{"compound": "tetragonal Ta3TiW2Pt2", "space_group": "I4mm", "method": "mBEEF", "volume [Å³ per atom]": 16.0}